Computed values

HgZn34PtTe36 [Pmm2] / r²SCAN / V/N: 28.7 Å^3/atom
Ti5Sc3BiO16 [C2/m] / r²SCAN / enthalpy of formation: -3.25 eV/atom
LiScCo2Sn2 [P-3m1], (0001) surface / r²SCAN (remark: on (0001), next to Co and Sc) / EFS(H2 dissociation, adjacent fragments, r²SCAN): 0.12 eV
SnThN [P4/nmm] / r²SCAN / V/N: 23.2 Å^3/atom